First-principles data

- nickel monoaluminide (NiAl) (space group Pm3̄m), fully relaxed (112)[111̄] shear deformation: DFT (r2SCAN) (remark: past the first instability in r2SCAN) τ_true at shear strain γ = 35% 17.6 GPa
- a-InZnO (In:Zn = 1:5), O atom (bonded to 4 Zn; 2.62 Å from the defect) at interstitial H (charge -1; as H on metal; nearest metals Zn at 1.6 Å, In at 1.9 Å, Zn at 2.2 Å, Zn at 3.1 Å and In at 3.2 Å): DFT (r2SCAN) (remark: such values missed their lab check; a learned potential made the glass; usually not the lowest form at this charge; includes a lasting rearrangement of the glass; the sign means little, as η is near 1) nuclear quadrupole coupling constant C_Q of ¹⁷O -2.42 MHz, electric field gradient asymmetry parameter 0.94
- iridium dioxide (IrO₂) (space group P4₂/mnm), Cᵢ defect, secondary low-energy C kick-out site at O, 1-fold O coordination, off-site O relaxation, 0.46 Å from nearest ideal O site: DFT (r2SCAN) (remark: rough, from a coarse k-mesh) trace of the relaxation volume tensor 8.1 Å3
- amorphous InGaZnO_x (In/Ga/Zn molar ratio 3/1/2), O atom (bonded to 2 In and 2 Zn; 3.50 Å from the defect) at an O vacancy (charge +2; the missing O was bonded to 3 In; nearest metals In at 2.5 Å, In at 2.6 Å, In at 3.0 Å, Zn at 3.2 Å and Zn at 3.4 Å): DFT (r2SCAN) (remark: such values missed their lab check; a learned potential made the glass) nuclear quadrupole coupling constant C_Q of ¹⁷O 4.03 MHz, electric field gradient asymmetry parameter 0.58
- a-InGaO (In:Ga = 1:1), Ga atom (bonded to 4 O; 3.79 Å from the defect) at interstitial H (charge +1; as a hydroxyl; nearest metals In at 2.5 Å, In at 2.6 Å, In at 2.7 Å, Ga at 2.8 Å and Ga at 2.8 Å): DFT (r2SCAN) (remark: not checked against measurements; a learned potential made the glass; includes a lasting rearrangement of the glass; without the cell's charged background, about 0.2 eV higher per unit of positive charge; with the core hole its sign may differ) Ga 1s BE shift (initial state only) vs. mean Ga BE of the defect-free film 0.09 eV, initial-state ΔBE(Ga 1s) vs. the same atom without the defect -0.01 eV
- reaction Mo(CH2CHCH2)Cp(CO)2* + O* → Mo(CH2CHCH2)Cp(CO)* + CO2* on Mo(321) precovered with 10.8 O per nm², supercell area of 1.67 nm²: optB88-vdW//rev-vdW-DF2 (remark: the same calculation in rev-vdW-DF2 missed its lab check on clean surfaces' barriers; an adsorbed state may be short-lived; it may split as it lands; the barrier may be far too high, as the path may not begin at the reactant's lowest pose; the layer rearranges into a higher form than its reference, and a lower one may exist; only an estimate, as no saddle converged) reaction barrier referenced to the separately adsorbed reactants 2.44 eV
- InAl₃P₄ (space group P4̄3m), Co_Al defect, alloy with an ordered atomic arrangement: DFT (r2SCAN) net atomic charge of Co from Bader analysis, defect charge state +1 0.47 e, net atomic charge of Co from Bader analysis, defect charge state -1 0.66 e
- solution-phase oxidation by ClO⁻ of the Ge–Si linkage in GeH(SiH₃)(OH)–SiH₃ (a cluster mimicking SiGe, with water as solvent), extra explicit H2O: 3, etchant: 1 mol/L, reaction type: multistep oxidation: LC-ωPBE-D3(BJ)/SMD//B3LYP-D4 (remark: this method missed its lab check) relative Gibbs energy of the pre-reactive complex (25 °C, separated reactants as zero) 22.9 kJ mol⁻¹, free energy of the Si–O bond-forming transition state TS1 relative to the isolated reactants at 25 °C 46.2 kJ mol⁻¹, Gibbs free energy of the intermediate (bond intact) relative to the separated reactants at 25 °C 44.0 kJ mol⁻¹, Gibbs energy of the second transition state relative to the separated reactants (Ge-O forms, Ge-Si breaks and O-Cl breaks, 25 °C) 66.3 kJ/mol, ΔG_PC relative to isolated reactants (T = 25 °C) -400.8 kJ mol⁻¹
- ruthenium monosilicide (RuSi) (space group Pm3̄m), under uniaxial tension along [221], all other stress components relaxed: DFT (r2SCAN) (remark: not checked against measurements; approximate; only a few wavevectors were tested) Cauchy stress at the first lattice instability (soft-phonon type) 14.9 GPa, relative elongation ΔL/L_0 at the first loss of stability 7.4 %
- GaAl₇N₈ (space group Cm), Mn_Ga defect, alloy with an ordered atomic arrangement: DFT (r2SCAN) net atomic charge of Mn from Bader analysis, defect charge state +2 1.69 e, net atomic charge of Mn from Bader analysis, defect charge state +1 1.63 e, net atomic charge of Mn from Bader analysis, defect charge state 0 1.50 e, net atomic charge of Mn from Bader analysis, defect charge state -1 1.28 e
- α-cristobalite SiO2(101) with 4.9 single silanols per nm², gain peak (mostly the antisymmetric Si-O stretch of O bonded to two Si) in the infrared difference spectrum (after less before, reacting groups only, field normal to the surface, 20 cm-1 line width) of the step O-H* + SiMe3(OEt) → O-SiMe2(OEt)* + CH4, 1.6 nm² cell: r²SCAN+rVV10 (remark: not checked against measurements; the product may have lower forms) integrated absorption intensity A gained per cell, as for one IR line of equal height 330 km/mol
- freestanding ZrO₂ membrane with (101) faces and 8 cation layers, derived from the polar oIII polymorph (Pca2_1), spontaneous polarization along c, positive termination takes up 1 NH₂⁻ and negative termination 1 H⁺, both per 37 Å²: HSE06 on r²SCAN+rVV10 geometries (remark: not checked against measurements; the bare film is only metastable; sensitive to the arrangement of H) shift in bulk-based ionization potential from the bare-slab value (averaged over both surfaces) -0.57 eV
- Sn adatom on Cu(111): r²SCAN+rVV10 (remark: this method missed its lab check on metal adatoms) energy change on adsorbing an isolated atom on the surface (negative if bound) -3.612 eV
- a-InGaO (In:Ga = 1:5), random atom, pristine: r²SCAN ΔSCF (remark: not checked against measurements; a learned potential made the glass) avg. ΔBE(O 1s) (64 sites, vs. mean O BE of the defect-free film) -0.02 eV, O 1s core-level binding energy shift relative to the O average in the defect-free film (minimum over 64 sites) -0.88 eV, O 1s core-level shift (CLS) from the mean O 1s BE of the defect-free film, maximum across 64 sites 0.95 eV, 1-sigma scatter of the oxygen 1s core-electron binding energy shift (ΔCEBE) across 64 sites 0.37 eV, O 1s core-level shift (CLS) averaged over the 37 sites with 3 Ga as bonded neighbours and referenced to the mean O binding energy in the defect-free film 0.07 eV, chemical shift of the O 1s binding energy with respect to its average in the defect-free film, averaged over the 21 O atoms bound to 1 In and 2 Ga -0.13 eV
- amorphous InGaZnO_x (In/Ga/Zn molar ratio 2/1/3), Zn atom (neighbours O at 1.88, 1.99, 2.00 and 2.03 Å; nearest metal Zn at 2.76 Å), no defects, quench #5: HSE06 ΔSCF on r²SCAN geometries (remark: not checked against measurements; a learned potential made the glass) ΔBE(Zn 2p) relative to the Zn mean in the defect-free film -0.22 eV
- reaction SiH3N(CH3)2* → N(CH3)2* + SiH3* on Si-terminated NbSi2(10-12) precovered with 3.9 N(CH3)2 per nm², supercell area of 1.53 nm²: harmonic transition-state theory on RPBE//rev-vdW-DF2 (remark: an adsorbed state may be short-lived; the layer rearranges into a higher form than its reference, and a lower one may exist; the barrier may be far too high, as the top wasn't joined to the reactant; a lower path, on which other bonds change too, may exist; no saddle, as the path falls straight to the products; may be too fast, as any rise to the separated fragments isn't counted; the reactant is unbound in this method, so this means little) 200 °C forward rate constant, log10(k/s⁻¹) -14.7, 300 °C forward rate constant, log10(k/s⁻¹) -10.6, 400 °C forward rate constant, log10(k/s⁻¹) -7.6